DFT results

Compound; System; Functional; Remark; ΔE vs. monoclinic (P2_1/c) [meV per formula unit]
P42/nmc-phase ZrO₂ whose cation sites are 6.25% Ag and whose O sites are 4.69% vacant, the vacancies compensating the dopant; stress-free, one quasi-random Zr30Ag2O61 cell; r²SCAN; "the same calculation in r2SCAN+rVV10 missed its lab check; the tetragonal cell has distorted in this method"; 18.3
antipolar orthorhombic Pbca ZrO₂ with cation fractions of 6.25% gallium and 6.25% vanadium; stress-free, one quasi-random Zr28Ga2V2O64 cell; GGA-PBEsol; not checked against measurements; 57.5
antipolar orthorhombic Pbca HfO₂ with cation fractions of 9.38% aluminum and 9.38% phosphorus; stress-free, one quasi-random Hf26Al3P3O64 cell; GGA-PBEsol; not checked against measurements; 169.9